Q: What does r2SCAN give for Mg on Sc's site next to a vacancy of O in cubic Sc2O3 in Ia-3 (in its lowest form at each charge) (remark: not checked against measurements)?
A: The relaxation volume of the defect with charge 0 is -1.5 Å3.

Task: estimate the r2SCAN+rVV10 result for an O atom (in CHO2; bonded to C, and to 2 Y of the surface) of reacted HCOOH (split into CHO2 (on Y) and H (on O)) on bare bixbyite Y2O3(111) (coverage 0.52 per nm²) (remark: other products may be lower).
Answer: interatomic distance between bonded O and C atoms 1.28 angstrom, minimum adsorbate–substrate bond length d(O–Y) 2.54 angstrom, longest O–Y(surf) bond length 2.56 angstrom and height h above the top non-H atom of the adsorbate-free slab 0.6 angstrom

Task: estimate the result of a mean-field microkinetic model on optB88-vdW//rev-vdW-DF2 (worse than guessing on published processes) for thermal ALD of Ir on Ir(100) from Ir(acac)(CO)2, then O2, then H2 (doses: 10 Pa for 2 s then 100 Pa for 10 s then 100 Pa for 10 s, with 5 s purges, acac: acetylacetonate) (remark: this model missed its lab check; the model has no sink for the precursor's carbon, so any that stays limits growth).
Answer: lower limit of the ALD temperature window (scanned from 50 to 400 °C) 75 °C

Task: estimate the r2SCAN on r2SCAN+rVV10 geometries result for the reaction Sn-O + H2 → Sn-H + H-O of one molecule with one Sn-O bond in amorphous phase of ZnSnO3 (one site picked for a low TS, d(Sn–O) = 2.11 Å, CN(attacked Sn) = 6 O, CN(leaving O) = 1 Zn + 2 Sn, angles to the bond at O = 116°, 133°) (remark: the same calculation in r2SCAN+rVV10 missed its lab check on reaction energies; a learned potential made the glass; other bonds change too; the search is unsure in glasses with a metal; reducing the cations instead may be far more favourable; the molecule falls apart with no barrier; includes a lasting rearrangement of the glass).
Answer: reaction energy relative to the gas-phase molecule and the pristine glass (negative = exothermic) 0.46 eV

Q: What does LAK on r2SCAN geometries give for an In atom (bonded to 6 O; 3.31 Å from the defect) at an O vacancy (charge +2; the missing O was bonded to 3 In; nearest metals In at 2.1 Å, In at 2.3 Å, In at 2.4 Å, In at 3.0 Å and In at 3.2 Å) in amorphous mixed oxide of indium, gallium and zinc in the atomic proportions 5:1:6 (remark: such values missed their lab check, which had only other elements; a learned potential made the glass)?
A: The ¹¹⁵In nuclear quadrupole coupling constant (C_Q) is 170 MHz.

Task: estimate the DD-PBE0 on HSE06 geometries result for Li_Mg-B_Mg in MgO in #225 (charge +1, spin 1/2, about Cs symmetry, nucleus: Mg with 6 O at 2.00 to 2.20 Å, 2.2 Å from the atom with the most spin) (remark: HSE06, which gave the structure, may spread the hole too far).
Answer: ²⁵Mg quadrupolar coupling constant CQ 5.88 MHz and net spin within the atom's Voronoi cell 0.009 electrons

Q: What does r2SCAN give for molybdenum diffusion via vacancies in Ni2Al3 in #164 (replacing nickel, with a nickel-site vacancy as its partner) (remark: not checked against measurements; an upper bound; activation energies built on it missed their lab check)?
A: The migration energy in the (001) plane is 2.60 eV, the upper bound on the barrier to 3D long-range migration, Em is 3.31 eV and the maximum saddle-point energy of the dopant-moving jumps, with the lowest dopant–vacancy pair as zero is 2.04 eV.

Q: What does optB86b-vdW on r2SCAN geometries give for Li_Al in RhAl in #221 (remark: not checked against measurements; may not be converged with the cell's size)?
A: The heat of solution of lithium (references: bulk Li and bulk Al) is 0.41 eV.

Q: What does DD-PBE0 give for the F_O defect in a-Ga-Zn-O (Ga/Zn = 1/1) (at an O position whose bonds measured 1.92 and 1.96 Å to Ga and 2.00 and 2.21 Å to Zn before the defect was created) (remark: a learned potential made the glass; not checked against measurements; one site in one model)?
A: The Fermi level, counted upwards from the conduction band minimum, at which the ion takes two electrons and parts into a neutral O vacancy and a distant ion (charge +1) is -0.13 eV.

Task: estimate the LAK ΔSCF on r2SCAN geometries result for an O atom (neighbours In at 2.09 Å (which has 5 O), In at 2.16 Å (6 O), In at 2.21 Å (5 O); 2.58 Å from the defect) at interstitial H (charge -1; as H on metal; nearest metals In at 1.7 Å, In at 2.0 Å, In at 3.0 Å, In at 3.3 Å and In at 3.4 Å) in In-Ga-O in the amorphous phase (In:Ga at. ratio 3:1) (remark: not checked against measurements; a learned potential made the glass; usually not the lowest form at this charge; without the cell's charged background, about 0.2 eV higher per unit of positive charge).
Answer: XPS chemical shift ΔEb of the O 1s level relative to its mean in the defect-free film -0.21 eV

Task: estimate the LAK on r2SCAN geometries result for an O atom (of a hydroxyl; neighbours Ga at 1.90 Å (which has 5 O), Zn at 1.95 Å (4 O), In at 2.65 Å (6 O); H at 1.002 Å; 1.0 Å from the defect) at interstitial H (charge -1; as a hydroxyl; nearest metals Ga at 2.4 Å, Ga at 2.5 Å, Zn at 2.5 Å, In at 2.7 Å and In at 2.7 Å) in amorphous In-Ga-Zn oxide (In:Ga:Zn = 3:2:1) (remark: such values missed their lab check; a learned potential made the glass; it may ionize in a larger cell; metals trap two of the electrons, and in HSE06 such forms are almost never as stable as charge +1).
Answer: ¹⁷O C_Q 4.25 MHz and ηQ 0.62

Task: estimate the r2SCAN+rVV10 result for the etch step (*O)3SiF + HF(g) + HF(g) → (*O)2SiF2 + *OH + HF(g) (HF breaking the Si-O back bond, with a second HF as the proton's relay) on (101) α-cristobalite SiO2 bearing 4.9 NH2 groups per nm² (A_cell = 1.63 nm²) (remark: this method missed its lab check on barriers; the surface is metastable, as it has a lower form).
Answer: forward barrier from the adsorbed state 1.37 eV, ΔE‡ measured from the separated reactants -0.02 eV and activation energy of the reverse reaction starting from the adsorbed products 0.42 eV

Task: estimate the harmonic transition-state theory on RPBE//rev-vdW-DF2 result for the elementary step N2H4* + F* ⟶ NH2NH* + HF* on F-precovered Ru(0001) at 11.8 F per nm² (slab cell with a surface area of 1.02 nm²) (remark: an adsorbed state may be short-lived).
Answer: log10(k_rev/s⁻¹) at 300 °C, per site at unit coverages 3.1

Task: estimate the HISS result for a Ge dangling bond (backed by two Si and one Ge) near the interface of SiO2 on relaxed Si0.25Ge0.75(001) (1.4 Å into the Si0.25Ge0.75 from interface 1, total charge 0, reaction: Ge• + HCl → Ge-Cl + H) (remark: one path at one site in one model; the released atom ends up bonded, not free; not checked against measurements).
Answer: initial-state energy on the reaction path, measured from the bare neutral dangling bond and isolated HCl 0.71 eV, energy of the transition state with respect to the neutral dangling bond plus free HCl 1.82 eV and EFS − E(DB⁰) − E(HCl, gas) 0.59 eV

Task: estimate the LAK on r2SCAN geometries result for a Zn atom (neighbours O at 1.89, 1.93 and 1.98 Å; H at 1.74 Å; nearest metal Ga at 2.93 Å; 1.74 Å from the defect) at an O vacancy holding one H (charge 0; as H on metal; the missing O was bonded to 2 Ga and 1 Zn; nearest metals Ga at 1.8 Å, Zn at 2.0 Å, Ga at 2.2 Å, Ga at 2.6 Å and Ga at 2.8 Å) in Ga-Zn-O in the amorphous phase (Ga:Zn at. ratio 5:1) (remark: not checked against measurements; a learned potential made the glass; it may ionize in a larger cell; the isotropic part lacks core polarization; this form is never the stable one in HSE06).
Answer: isotropic ⁶⁷Zn hyperfine coupling constant 44.1 MHz, ⁶⁷Zn hyperfine principal value (smallest in magnitude) 40.4 MHz, ⁶⁷Zn hyperfine tensor eigenvalue of second-largest magnitude 40.7 MHz and largest-magnitude principal component of the zinc-67 hyperfine interaction 51.2 MHz

Q: What does PBEsol on rescaled r2SCAN geometries give for a freestanding 1.13 nm thick membrane with (10-10) surface orientation, made of VSi2 in #180 (17-layer slab, Si-terminated on both sides, outermost Si–Si interlayer spacing 0.64 Å before relaxation, transport along [0001] at 300 K) (remark: not checked against measurements; functionals differ widely on its moments)?
A: The width-normalised Sharvin conductance GSh/W is 5.03 G₀/nm, the ballistic conductance normalised to cross-sectional area is 0.344 ×10¹⁵ S/m², the ballistic conductance per unit area relative to bulk is 0.787 and the CRTA conductivity divided by the bulk value at identical τ is 0.332.

Q: What does r2SCAN on HSE06 geometries give for Ti_Si-B_Si in β-Si3N4 (charge 0, spin 1/2, about Cs symmetry, nucleus: N with 3 Si at 1.74 to 1.75 Å, 2.82 Å from the atom with the most spin, mean of 2 alike)?
A: The ¹⁴N quadrupole coupling constant e²qQ/h is -1.44 MHz and the net spin within the atom's Voronoi cell is 0.088 electrons.

Task: estimate the HSE06 on r2SCAN geometries result for an In atom (bonded to 5 O; 3.93 Å from the defect) at interstitial H (charge -1; as a hydroxyl; nearest metals Zn at 2.3 Å, Zn at 2.4 Å, Zn at 2.5 Å, Zn at 2.6 Å and In at 2.8 Å) in amorphous In-Ga-Zn oxide (In:Ga:Zn = 2:1:3) (remark: such values missed their lab check, which had only other elements; a learned potential made the glass; metals trap two of the electrons, and in HSE06 such forms are almost never as stable as charge +1; includes a lasting rearrangement of the glass).
Answer: ¹¹⁵In nuclear quadrupole coupling constant (C_Q) 413 MHz

Task: estimate the r2SCAN+rVV10 on rescaled r2SCAN geometries result for the V_Si–He complex in Ni3Si in #221 (12 Ni neighboring He, counting the cost of forming the Si vacancy, chemical potentials from gas-phase He and elemental Si) (remark: not checked against measurements).
Answer: solution energy without ZPE correction 5.47 eV and zero-point-corrected dissolution energy (zero-point term from r²SCAN) 5.55 eV

Q: What does r2SCAN on HSE06 geometries give for H_i-Mg_Hf in ordered Hf0.5Zr0.5O2 in #7 (polar orthorhombic phase, Hf and Zr in alternate (001) planes, charge 0, spin 1/2, about C1 symmetry, nucleus: O with 1 Mg at 2.10 Å, 1 Hf at 2.27 Å and 1 Zr at 2.27 Å, with the most spin) (remark: this charge is never the stable one)?
A: The ¹⁷O nuclear quadrupole coupling e²Qq/h is -13.0 MHz and the net spin within the atom's Voronoi cell is 0.770 electrons.

Task: estimate the r2SCAN ΔSCF on r2SCAN+rVV10 geometries result for an O atom (in CH3O3S; bonded to S) of reacted MeSO3H (split into CH3O3S (on Hf) and H (on O)) on hydroxylated monoclinic HfO2(-111) surface (2.3 terminal OH/nm², 2.3 bridging OH/nm²) (surface coverage 0.76 nm⁻²) (remark: not checked against measurements; other products may be lower).
Answer: initial-state part of the O 1s shift (relative to O bonded to S in gaseous MeSO3H) -0.24 eV

Task: estimate the r2SCAN+rVV10 on rescaled r2SCAN geometries result for bromine hopping between interstitial positions in Ta2N in #162 (remark: not checked against measurements; the lowest interstitial has a host atom off its site, which may take a high barrier to reach; in the undisturbed crystal it would dissolve less, bind to vacancies more strongly and perhaps move faster; the small cell strains the interstitial, raising its energy; the small cell strains the saddle, raising its energy; reaching this path from the most stable site may cost more).
Answer: activation barrier for 3D migration neglecting zero-point vibrational energy 2.34 eV and ZPE-corrected 3D migration barrier (ZPE from r2SCAN) 2.33 eV

Task: estimate the HISS result for an O vacancy with added N near the interface of amorphous SiO2 on amorphous InGaZnO4 (model 2) (0.5 Å into the amorphous SiO2 from interface 2) (remark: one site in one model; a metastable level in HSE06; includes a wider rearrangement of the stack; the same calculation in HSE06 missed its lab check).
Answer: (+2/+1) charge transition level above the VBM of amorphous InGaZnO4 2.88 eV

Q: What does r2SCAN molecular dynamics give for the Al recoil in AlSb in #216 (4-fold coordinated by Sb, 144 atoms in the cell, 0 K, knock-on direction ≈3° from [100] and 53° from an outward bond vector, Sb atom 4.7 Å ahead and 2.0 Å off that line)?
A: The max. PKA displacement (E_PKA = 6.91 eV) is 3.10 angstrom, the max. PKA displacement (E_PKA = 8.29 eV) is 3.58 angstrom, the max. PKA displacement (E_PKA = 9.95 eV) is 3.95 angstrom, the max. PKA displacement (E_PKA = 11.9 eV) is 4.25 angstrom, the max. PKA displacement (E_PKA = 13.1 eV) is 4.39 angstrom and the max. PKA displacement (E_PKA = 14.3 eV) is 6.46 angstrom.

Q: What does HSE06 give for Cu_In in ordered In0.25Al0.75P in #215 (chemically ordered alloy) (remark: less sure for a partly filled d or f shell; the host's gap may be too narrow; this method missed its lab check)?
A: The acceptor ionization energy (-/0) is 0.64 eV, the (-/0) charge transition level below the CBM is 1.76 eV, the (2-/-) charge transition level above the VBM is 1.21 eV and the (2-/-) charge transition level below the CBM is 1.19 eV.

Q: What does r2SCAN give for an In atom (bonded to 4 O; to 5 O without the defect; 2.07 Å from the defect) at an O vacancy with one H 3.2 Å away (charge -1; as H on metal; the missing O was bonded to 2 In, 1 Ga and 1 Zn; the metals nearest to the vacant site are Ga at 1.5 Å, In at 1.9 Å, In at 2.1 Å, Ga at 3.7 Å and In at 3.8 Å) in amorphous mixed oxide of indium, gallium and zinc in the atomic proportions 4:1:1 (remark: such values missed their lab check, which had only other elements; a learned potential made the glass; it may ionize in a larger cell; metals trap two of the electrons, and in HSE06 such forms are almost never as stable as charge +1; includes a lasting rearrangement of the glass; the sign means little, as η is near 1)?
A: The ¹¹⁵In nuclear quadrupole coupling constant (C_Q) is 342 MHz and the ηQ is 0.90.

Q: What does harmonic transition-state theory on r2SCAN+rVV10//rev-vdW-DF2 give for Mo((CH3)3CN)2Cl2* → Mo((CH3)3CN)Cl2* + (CH3)3CN* over Mo(110) at 11.4 preadsorbed Si per nm² (slab cell with a surface area of 1.75 nm²) (remark: the same calculation in rev-vdW-DF2 missed its lab check on clean surfaces' barriers; the barrier may be too high, as the path starts above the reactants' lowest state; the surface itself rearranges; may be too fast, as any rise to the separated fragments isn't counted)?
A: The log10 of the reaction probability per incident gas molecule at 300 °C is 0.0.

Task: estimate the r2SCAN on HSE06 geometries result for O_C-Ge_Si in 4H-SiC in #186 (4H polytype, charge +1, spin 1/2, on the hexagonal site of C and the quasi-cubic site of Si, about Cs symmetry, nucleus: Si with 4 C at 1.87 to 1.89 Å, 3.09 Å from the atom with the most spin, mean of 2 alike).
Answer: net spin within the atom's Voronoi cell 0.008 electrons

Task: estimate the PBEsol result for Cr at the Σ11 (113)[1-10] symmetric tilt grain boundary in fcc Rh (one solute atom per 0.84 nm²) (remark: the same calculation in r2SCAN missed its lab check).
Answer: min E_seg vs. substitutional solute in bulk Rh (E_seg < 0: segregation favored) -0.03 eV

Q: What does r2SCAN-D4//ωB97X-D3(BJ) give for the gas-phase ligand exchange Mo(CH2CHCH2)4 + BH3 → MoH(CH2CHCH2)3 + BH2CH2CHCH2 (remark: not checked against measurements)?
A: The enthalpy change of the reaction at 298 K is 10.2 kJ mol⁻¹.

Q: What does PBEsol on r2SCAN geometries give for Mg impurity in TiB2 in #191 (element-rich limits at μi = μi(pure element) or where a vacancy formation energy reaches zero, other compounds neglected) (remark: the same calculation in r2SCAN missed its lab check; may not be converged with the cell's size; this route is in doubt)?
A: The equilibrium Ea for Ti-vacancy-assisted diffusion from the ground-state site, Ti-rich is 11.59 eV and the activation energy for Ti-vacancy-mediated diffusion at equilibrium under B-rich conditions, referenced to the most stable site is 8.20 eV.

Task: estimate the PBEsol on HSE06 geometries result for N_i-B_Al in wurtzite AlN (charge +2, spin 1/2, about Cs symmetry, nucleus: Al with 4 N at 1.85 to 2.09 Å, 2.98 Å from the atom with the most spin, mean of 2 alike).
Answer: quadrupole coupling constant CQ(²⁷Al) 12.6 MHz and net spin within the atom's Voronoi cell 0.023 electrons